Calculated properties

* gas-phase electron-impact dissociative ionization Ru(PF3)3 + e⁻ → PF3⁺ + Ru(PF3)2 + 2e⁻: ωB97M-V//ωB97X-D3(BJ) (remark: not checked against measurements; a ground state's spin is unsure) thermodynamic energy threshold E_thr at 0 K 12.94 eV
* clean monoclinic HfO2(-111) slab, surface Hf atom (bonded to 6 O, and to F of the adsorbate; 0.8 Å below the adsorbate-free surface's top heavy atom) beside intact adsorbed MoF6, θ = 0.76 nm⁻²: r2SCAN ΔSCF on r2SCAN+rVV10 geometries (remark: its lab check passed, but had no case like this; its calibration, in a metal, may not carry over; at best metastable, as a reacted form is lower; less sure for a transition metal in a compound) Hf 4f7/2 XPS binding energy referred to the vacuum level of the surface before adsorption and calibrated to a single measured peak 21.52 eV
* hydrogen interstitial (H_i) in the vicinity of the Al2O3–4H-SiC(0001) interface, 4.9 Å into the amorphous Al2O3 from interface 1, the Si face, (0001), of 4H-SiC against Al2O3, bonded to 1 O at charge +1, bonded to 2 Al at charge -1, Fermi level at the VBM of 4H-SiC, against H2 molecules: DFT (r2SCAN) (remark: one site in one model; its depth differs with its charge; not checked against measurements) ΔEf, charge state -1 2.55 eV
* dissociation of adsorbed BHF into adsorbed BF and H on W(110): harmonic transition-state theory on RPBE//rev-vdW-DF2 base-10 logarithm of the forward reaction rate constant in s⁻¹ at 200 °C 12.0, base-10 logarithm of the forward reaction rate constant in s⁻¹ at 300 °C 12.1, base-10 logarithm of the forward reaction rate constant in s⁻¹ at 400 °C 12.2, 300 °C reverse rate constant per site at unit coverages, log10(k/s⁻¹) 9.5
* Ge-substituted wurtzite GaN (cation-site fraction 18.8%) with compensating cation vacancies (cation-site fraction 6.25%), σ = 0, Ga36Ge9N48 SQS (one configuration), lowest path found for P reversal of 48 f.u., no constraint on the path: r2SCAN+rVV10 (remark: not checked against measurements) activation barrier for ferroelectric switching 94.5 meV per formula unit
* the reaction Al(iPr-amd)(CH3)* → Al(iPr-amd)* + CH3* on Al-terminated θ-CuAl2(001), iPr-amd: N,N'-diisopropylacetamidinate: optB88-vdW//rev-vdW-DF2 (remark: the same calculation in rev-vdW-DF2 missed its lab check) activation barrier relative to the adsorbed reactant 0.71 eV
* rock-salt TiC in Fm-3m, Ru on Ti's site: DFT (r2SCAN) (remark: not checked against measurements) diagonal component of the isotropic elastic dipole tensor, P11 = P22 = P33 (positive for lattice expansion) -2.4 eV
* the aqueous cleavage of the Si-N bond of Si(NHSiH3)3-NH2 (a cluster model of silicon nitride) by water (helped by F⁻), 3 further explicit waters, etchant at 1 mol/L, associative path: ωB97M-V/SMD//B3LYP-D4 (remark: this method missed its lab check; in ωB97M-V/SMD it lies below a neighboring minimum, so is no barrier from that side) ΔG_TS2 relative to the free reactants (Si-N breaking, T = 25 °C) 10.1 kJ/mol
* amorphous InGaZnO4 surface bearing 6.9 OH groups per nm², reaction O-AlMe2* + H2O → O-AlMe(OH)* + CH4 (co-reactant's ligand exchange; following O-H* + AlMe3 → O-AlMe2* + CH4; the grafted Al is bonded to one O and one OH of the surface), in-plane supercell area 1.16 nm²: ωB97M-V//r2SCAN+rVV10 (remark: not checked against measurements; one patch of a glass that a learned potential made) adsorption energy before reaction (negative if bound) -0.80 eV, reaction energy from separated reactants to separated products, best site found -1.69 eV
* reaction intermediate of MoO2Br2 + AlH(CH3)2 → MoH(O)2Br + Al(CH3)2Br (ligand exchange, gas phase), S = 0, new bonds formed and old bonds not yet broken: ωB97X-D3(BJ) length of the Mo–Br bond that is cleaved in the reaction 2.64 Å, Mayer bond order for the molybdenum–bromine bond that undergoes cleavage in the reaction 0.62, length of the Al–H bond that is cleaved in the reaction 1.73 Å, Mayer bond order for the aluminum–hydrogen bond that undergoes cleavage in the reaction 0.34, Mo–H separation for the bond created by the reaction 1.80 Å, Mayer bond order for the molybdenum–hydrogen bond established in the course of the reaction 0.54
* low quartz (SiO2), substitutional carbon impurity at the oxygen site complexed with a substitutional phosphorus impurity at the silicon site, charge 0, spin 1/2, about C1 symmetry, nucleus: O with 2 Si at 1.61 to 1.63 Å, 2.81 Å from the atom with the most spin: hybrid DFT (HSE06) l = 1 component of the spin population in the atom's PAW sphere 0.019 electrons
* Pt(CH2CHCH2)2(a) + H(a) → Pt(CH2CHCH2)(a) + CH3CHCH2(a) step at the silicon-terminated (011) plane of PtSi (indexed with b < a < c): rev-vdW-DF2 (remark: this method missed its lab check; the saddle is only one stage's, and another may be higher; DFT didn't follow the whole path) activation barrier from reactants adsorbed at infinite separation 1.88 eV